{"compound": "LuRuSn", "space_group": "P4/nmm", "method": "hybrid DFT (HSE06)", "mean atomic volume [Å³ per atom]": 21.9}
{"compound": "trigonal Ca2SrBaO2Te2", "space_group": "P3m1", "method": "hybrid DFT (HSE06)", "ρ [g cm⁻³]": 4.159, "mean distance to the closest neighbouring atom [Å]": 2.480, "unit-cell edge length a [Å]": 4.422, "c-axis lattice parameter [Å]": 13.96, "average Te-site bond length (3 nearest neighbors) [Å]": 2.998}
{"compound": "orthorhombic HgAg2SiS2Te2", "space_group": "Fmm2", "method": "SOGGA", "mean atomic volume [Å³ per atom]": 25.7}
{"compound": "InSnF5", "space_group": "Immm", "system": "-1.5% biaxial strain in the (001) plane", "method": "DFT-PBEsol", "average ε∞": 2.908, "isotropically averaged refractive index n(λ → ∞)": 1.705}
{"compound": "tetragonal PtCa2YBa", "space_group": "P4/mmm", "method": "DFT-PBEsol", "remark": "doubtful", "electronic DOS in a window of about ±0.2 eV centered on the Fermi energy [states/eV per atom]": 0.885}
{"compound": "orthorhombic HgZr2N", "space_group": "Cmcm", "system": "cell parameters taken from Zr2ZnN", "method": "DFT-PBEsol", "lowest ω_opt(Γ) (< 0 if imaginary) [cm⁻¹]": 56.37}
{"compound": "monoclinic Ga2MoTi2", "space_group": "C2/m", "method": "PET-MAD-S 1.6 (machine-learned potential)", "remark": "without LO-TO splitting", "ω_max(Γ) [cm⁻¹]": 279}
{"compound": "tetragonal CrTi2H2", "space_group": "I4/mmm", "method": "hybrid DFT (HSE06)", "heat of formation [eV per atom]": -0.08}